When Ca2Si3Tb3 [P63/mcm] (no spin) is calculated with r²SCAN, the enthalpy of formation is -0.66 eV/atom.